{"formula": "strontium calcium molybdenum oxide (SrCaMo2O8)", "sg": "I-4", "xc": "HSE06+BSE", "ground-state direct-exciton binding energy [eV]": 1.629, "optical gap (lowest bright exciton) [eV]": 3.845, "index of refraction at 589 nm (excitons included)": 2.064}
{"formula": "SiSe2F5", "sg": "C2/m", "xc": "rVV10", "atomic volume [A^3/atom]": 16}
{"formula": "Ba3B2Sn3O12", "sg": "P-62m", "case": "with the lattice vectors of Ba3B2Ti3O12", "xc": "DSH", "calculated band gap Eg [eV]": 6.9}
{"formula": "hafnium tantalum nitride (HfTaN)", "sg": "Cmmm", "case": "with the lattice vectors of HfZrN", "xc": "HISS", "average DOS within approximately ±0.2 eV of the Fermi level [states/eV per atom]": 0.399}
{"formula": "InGeTe2", "sg": "R-3m", "xc": "HSE06 hybrid DFT", "remark": "without LO-TO splitting", "ω_max(Γ) [cm⁻¹]": 150}
{"formula": "Rb2AgF5", "sg": "P4/mmm", "xc": "HSE06 hybrid DFT", "C11 [GPa]": 32.33, "C12 [GPa]": 5.10, "C13 [GPa]": 7.63, "C33 [GPa]": 60.82, "C44 [GPa]": -0.43}
{"formula": "strontium aluminum gallium sulfide (SrAl2Ga2S7)", "sg": "P-1", "xc": "r²SCAN+rVV10", "atomic volume [A^3/atom]": 24}
{"formula": "W5Ag", "sg": "Cmmm", "case": "-2% biaxial strain in the (001) plane", "xc": "HISS", "calculated band gap Eg [eV]": 0.0}